DFT results

Within a fit to the RPA's screening (on r2SCAN's bands), Rb2SbBrCl4 (P1) is found to have a screening parameter μ of 1.21 Å⁻¹. Within HSE06, LiMgBO<sub>3</sub> (P-1) is found to have a net magnetic moment μ of 0.0 μ_B/atom. Be<sub>2</sub>SeS (I-42d) was studied in HSE06, where its volume per atom equals 16 Å³ per atom. Within r2SCAN, K<sub>2</sub>AuSb (Cmcm) is found to have a volume per atom of 34 Å³ per atom.